Compound	Symmetry	System	Functional	Remark	Result
interstitial H near the interface of HfO2 on Ge(001)	-	0.2 Å into the Ge from interface 1, the upper (001) face of Ge against HfO2, bonded to 1 O at charge +1, bonded to 1 O at charge -1	TASK	one site in one model; one charge is only metastable; its rebonding leaves an atom further out short of a bond; the H stays a proton, with its electrons on the stack's own atoms; the same calculation in HSE06 missed its lab check	0/-1 trap level above the germanium valence band edge -0.53 eV
bare Pt(111) surface	-	ordered monolayer of the carboxylic acid C12H22O2 (R-COOH → RCOO* + ½ H2, R = undec-10-enyl), 5 molecules per nm², 1 per cell	optB88-vdW on rev-vdW-DF2 geometries	this kind of calculation missed its lab check; such changes were mostly too negative; noisy by about 0.05 eV	work function change upon coating -1.74 eV
Pd_2 on Si(111) terminated with 1 ML CH3, counted as one CH3 per top Si atom	-	lowest form found, unreacted with the surface	r²SCAN+rVV10	this method missed its lab check; may include a change of the surface itself; an atom lies within the surface; the lowest form lies wholly beneath the top layer; a much lower form may have been missed; rests on an intact structure that is metastable against reacting with the surface; a lower structure may have been missed; the heaped form may be barely stable, or a saddle; the flat form isn't level	island binding energy per atom with respect to well-separated adatoms (> 0 if bound) 0.06 eV; ΔE for detaching one adatom to infinite separation on the surface 0.11 eV
bare monoclinic HfO2(001)	-	intact adsorbed trisilylamine, coverage 0.95 per nm²	r²SCAN on r²SCAN+rVV10 geometries	the surface is metastable, as it has a lower form; at best metastable, as a reacted form is lower; a bond of the surface opens	adsorption-induced vacuum level shift ΔE_vac (relative to the surface without adsorbate) -0.23 eV
reaction of SiH2I2 with CH3CH(CH3)OH to form SiH2IOCH(CH3)2 and HI in the gas phase	-	-	ωB97X-D3(BJ)	-	interatomic distance R(Si-O) of the newly created bond in the first product 1.63 Å; Mayer bond order of the first product's new silicon–oxygen bond 1.21; Hirshfeld charge of Si in the first product 0.36 e; r(H–I) for the bond formed in the second product 1.61 Å; Mayer bond index for the H-I bond formed in the second product 0.99
titanium disilicide (TiSi2)	Cmcm, no. 63	In interstitial migration, axes a < c < b	PBEsol on r²SCAN geometries	not checked against measurements; a lower, disordered structure isn't counted	E_m in the (010) plane 2.07 eV; activation energy for migration in three dimensions 2.45 eV; solution energy at the highest saddle point, relative to bulk In 7.91 eV
oxygen-substituted layered hexagonal AlN, held flat, with O on 6.25% of anion sites and charge-compensating vacancies on 2.08% of cation sites	-	clamped to the wurtzite phase's (0001) plane at +2% biaxial strain, Al47N45O3 cell	LDA	the same calculation in HSE06 missed its lab check	computed electronic band gap (counting any defect levels) 3.78 eV
BPSG (Si28B6P4O75 model, Si:B:P = 14:3:2)	-	reaction B-O + HBr → B-Br + H-O of one molecule with one B-O bond, at one 1.35 Å bond picked for a low product, with the attacked B bonded to 3 O, and the leaving O to 1 B and 1 Si at an angle of 134° to the bond	r²SCAN+rVV10	the glass is a bond-switching model	zero-point shift in the energy of the molecular precursor state at the bond (free gas and empty glass as reference) 0.06 eV
amorphous indium-zinc oxide (2:1 In:Zn)	-	In atom (bonded to 5 O; 2.71 Å from the defect) at interstitial H (charge -1; as H on metal; nearest metals Zn at 1.6 Å, Zn at 2.4 Å, In at 2.7 Å, In at 3.3 Å and In at 3.4 Å)	LAK on r²SCAN geometries	such values missed their lab check, which had only other elements; a learned potential made the glass; usually not the lowest form at this charge; the sign means little, as η is near 1	¹¹⁵In nuclear quadrupole coupling constant (C_Q) 220 MHz
IrCl3 adsorbed on Si-terminated IrSi(011) (axes b < a < c) precovered with 3.8 N(CH3)2 per nm²	-	1.57 nm² cell	RPBE//rev-vdW-DF2	the same calculation in rev-vdW-DF2 missed its lab check on clean surfaces; the layer rearranges into a higher form than its reference, and a lower one may exist; an adsorbed state may be short-lived; it may split as it lands; a bond is so stretched that an adsorbate may be little more than its pieces	weakening of adsorption relative to the clean surface (positive if weaker) 1.31 eV
adsorbed HCOOH on Ru(0001) bearing 0.6 preadsorbed 4-isopropyltoluene (p-cymene) molecules per nm²	-	1.59 nm² cell, cymene: p-cymene	rev-vdW-DF2	this method missed its lab check on clean surfaces; the clean surface's cell may differ in width	weakening of adsorption relative to the clean surface (positive if weaker) 0.05 eV
one additional C atom incorporated in an amorphous Ti35Al15N50 matrix	-	in one cell, at the highest saddle of the easiest endless path, with nearby atoms N 1.81, Ti 2.00, Ti 2.02, Ti 2.06, Ti 2.19, Ti 2.24 Å away	r²SCAN	a learned potential made the glass	lowest of three C normal-mode frequencies (imaginary), host fixed 306 cm-1; C vibrational frequency (host atoms fixed, middle of three modes) 633 cm-1; vibrational frequency ν_max of C (highest of 3 modes, fixed host) 753 cm-1
a free-standing (0001) film of 6 cation layers cut from hexagonal (P-3m1) La2O3	-	indexed on a 3.9 × 3.9 × 6.1 Å cell, 2×2 cell, bare, doped with 1 Hf for La and 1 N for O per 53 Å² cell, dopants in the second cation layer	r²SCAN on r²SCAN+rVV10 geometries	not checked against measurements	solution energy (taking up monoclinic HfO2 and NH3 and giving off hexagonal La2O3 and H2O) 3.452 eV per Hf; change in the vacuum level difference across the slab relative to the undoped slab (surface closer to the dopants minus surface farther away) 0.15 eV
gas-phase dissociation NbCl5(PMe3)⁺ → NbCl5 + PMe3⁺	-	-	ωB97M-V//ωB97X-D3(BJ)	not checked against measurements	0 K dissociation energy 0.35 eV
chlorinated α-Al2O3(0001), with 5.1 terminal Cl and 5.1 bridging OH per nm²	-	reaction O-H* + SiH2Cl2 → O-SiH2Cl* + HCl (first ligand exchange), 1.37 nm² cell	rev-vdW-DF2//r²SCAN+rVV10	not checked against measurements	reactant adsorption energy (negative if bound) -0.23 eV; ΔE_rxn (separated reactants → separated products) 1.67 eV; net energy change from isolated reactants to isolated products at the most favorable site examined 0.76 eV; pre-desorption reaction energy E_rxn (vs. separated reactants) 1.44 eV; desorption energy of the gaseous byproduct 0.23 eV
O split-off from surface-bound RhO(cod) on Rh(100), leaving Rh(cod)* and O*	-	cod: 1,5-cyclooctadiene	harmonic transition-state theory on RPBE//rev-vdW-DF2	the saddle has no imaginary mode on a rigid slab	200 °C forward rate constant, log10(k/s⁻¹) 11.7; 300 °C forward rate constant, log10(k/s⁻¹) 12.0; 400 °C forward rate constant, log10(k/s⁻¹) 12.1; log10 of the reverse rate constant in s⁻¹ at 300 °C, per site at unit coverages 9.6
beta-silicon carbide	-	Mn on the Si site (Mn_Si), neutral, 3 unpaired electrons	HSE06	rough, as its electronic state depends on the k-points; rough, as a distortion around the defect is nearly unstable	harmonic manganese–carbon stretch constant for the 3 closest carbon atoms 7.9 eV/Å²; Mn–C stretching force constant for the 4th nearest C atom 9.7 eV/Å²
interstitial F in a non-crystalline In-Ga-Zn mixed oxide (In:Ga:Zn = 2:1:2 by moles of metal)	-	mean over sites	DD-PBE0	a learned potential made the glass; not checked against measurements; a lower hop is often missed; one hop doesn't show how mobile it is	minimum migration barrier for a single F hop in the -1 charge state 0.77 eV
orthorhombic antimony selenide	-	N interstitial (N_i), with the pure elements as reservoirs	rev-vdW-DF2 with HSE06 band edges	a lower state may be missing; not checked against measurements	formation energy with the Fermi level at midgap 1.84 eV; favoured charge state with the Fermi energy at the middle of the band gap -1 e
solid Os(C20H28) (C20H28 has SMILES CC(C)(C)C([c-]1cccc1)C([c-]1cccc1)C(C)(C)C)	-	molecular crystal, space group Pbca, 8 formula units per primitive cell, hypothetical packing copied from the Ru analogue	PBE0-D4//rev-vdW-DF2	the same calculation in rev-vdW-DF2 missed its lab check on differences between like compounds	electronic energy change on sublimation (no vibrational terms) 111.5 kJ/mol; enthalpy of sublimation at 298 K, estimated as the static sublimation energy minus 2RT 106.5 kJ/mol; D4 dispersion contribution to the static sublimation energy 123.4 kJ/mol
Ge(001)-(2×1) with all other surface sites capped by H	-	reaction Cl* + H* → HCl(g) (recombinative desorption) at facing atoms of two dimer rows (Ge-Cl and Sn-H), 2.56 nm² cell	r²SCAN+rVV10	not checked against measurements	net reaction energy to the desorbed, separated products 2.06 eV; reaction energy ΔE before by-product desorption, products adsorbed 1.85 eV; desorption energy E_des (gaseous product) 0.21 eV
an O vacancy with added H near the interface of monoclinic HfO2(001) on amorphous SiO2	-	0.7 Å into the monoclinic HfO2 from interface 1	r²SCAN	one site in one model; the defect moves or rebonds away from this site; its rebonding leaves an atom further out short of a bond; includes a wider rearrangement of the stack; not checked against measurements	hydrogen binding energy (positive when bound, relative to the free atom) for a charge-conserving reaction at q = 0 3.31 eV; hydrogen binding energy (positive when bound, relative to the free atom) for a charge-conserving reaction at q = -1 3.65 eV; binding energy (positive if bound) relative to a free H atom (Fermi level at the CBM of monoclinic HfO2) 3.54 eV
monolayer SnS2 supported by a polar CuGaP2Se6 monolayer	-	√3×√3 on 1×1 cells, rotated by 30°, the polar layer strained to fit, as the polar layer's dipole switches from away from SnS2 to toward it	optB86b-vdW	not checked against measurements	change in the electrostatic potential jump across the slab (upper minus lower vacuum) 0.528 V; change in ΔE_V (E_V of SnS2 minus E_V of the polar layer) -0.224 eV; change in the conduction band discontinuity ΔE_c (SnS2 minus polar layer) -0.205 eV; variation of the average electric potential at the SnS2 atomic positions, measured from the corresponding polar-layer average 0.228 V
anatase TiO2	I41/amd	Cu on Ti's site, net spin 3 μB at charge 0 and 2 μB at charge -1	DD-r²SCAN	the same atoms are lower as another defect; the host also self-traps holes; from an extrapolated curve; such barriers missed their lab check, and real ones can be far lower	ΔE_b for hole capture, q = -1 (classical, from potential energy curves along the configuration coordinate) 0.00 eV; activation barrier for capture of a hole at charge -1, Marcus model 0.00 eV
diamond(100)-(2×1), with one H on each dimer atom, after adsorbing 1.0 HCl per nm²	-	1.01 nm² cell	HSE06//r²SCAN+rVV10	a rebuilt layer, which a real surface needn't reach; r2SCAN+rVV10 missed its lab check on level shifts	valence band maximum of the slab's upper half relative to vacuum -5.25 eV; local LUMO energy in the slab's upper half (vacuum level as zero) -0.62 eV
gas-phase silylation TaH3Cp2 + SiH4 → TaH3(SiH3)Cp + CpH	-	-	PBE0-D3(BJ)//ωB97X-D3(BJ)	not checked against measurements; the saddle lies below the separated products	activation enthalpy at 298 K relative to the separated reactants on the singlet surface 176.6 kJ/mol
gaseous MnCp(C2H4)(CO)2	-	name: dicarbonyl(cyclopentadienyl)(ethylene)manganese	G0W0@ωB97X-D3(BJ)//ωB97X-D3(BJ)	not checked against measurements	ionization energy of occupied level 7, counted from the highest, degenerate levels grouped 13.5 eV; ionization energy of occupied level 8, counted from the highest, degenerate levels grouped 13.9 eV; ionization energy of occupied level 9, counted from the highest, degenerate levels grouped 14.2 eV; ionization energy of occupied level 10, counted from the highest, degenerate levels grouped 14.3 eV; ionization energy of occupied level 11, counted from the highest, degenerate levels grouped 15.0 eV; ionization energy of occupied level 12, counted from the highest, degenerate levels grouped 15.1 eV
clean Co(0001) surface	-	surface Co atom (bonded to 9 Co, and to Zr of the adsorbate; 0.2 Å below the adsorbate-free surface's top heavy atom) beside intact adsorbed ZrCl4, coverage 1.19 per nm²	PBEsol ΔSCF on r²SCAN+rVV10 geometries	its lab check passed, but had no case like this; about the mean of a spin-split line	Co 2p3/2 chemical shift referenced to the substrate's own Co 2p3/2 line 0.07 eV
Ce-doped MgZnO2 (Pmc2₁), 6.25% Ce_Mg, 1.3×10²¹ cm⁻³	-	ordered alloy, periodic array of neutral dopants, at the undoped r2SCAN lattice, no spin-orbit coupling	TASK on r²SCAN geometries	not checked against measurements	Fermi level relative to the conduction band minimum of the undoped host at the same electron concentration with a jellium background 1.032 eV
wurtzite AlN	P63mc	Ge on Al's site next to Zr on Al's site, charge -1, spin 1/2, about Cs symmetry, nucleus: Zr with 4 N at 2.01 to 2.28 Å and 1 Ge at 2.60 Å, part of the defect and with the most spin	HSE06	hardly checked against measurements for such a metal; much of the isotropic part may be the PAW potential's error; the isotropic part is numerically unsure by about 3 MHz; the orbital term is left out, and may be large; the isotropic part lacks core polarization	a_iso(⁹¹Zr) 56.1 MHz
monoclinic ZrO2	P21/c	interstitial O, net spin 1 μB at charge -1 and 0 μB at charge -2	r²SCAN + one-dimensional multiphonon theory with HSE06 coupling	one charge is never the lowest (negative U); such values missed their lab check badly, and real capture can be far faster	direct multiphonon electron capture cross-section at 300 K, charge state -1 1e-18 cm²
HBr adsorbate on Si–H-functionalized α-cristobalite SiO2(101) (Si–H: 4.9 nm⁻²)	-	coverage 0.61 per nm², intact	r²SCAN+rVV10	-	E_def(surface) 0.02 eV; adsorbate deformation energy 0.00 eV; interaction term of the adsorption energy, with adsorbate and surface in their deformed geometries -0.27 eV; non-local van der Waals contribution to the adsorption energy -0.11 eV; ΔZPE_ads 0.04 eV; maximum adsorbate vibrational wavenumber (harmonic approximation) 2495 cm-1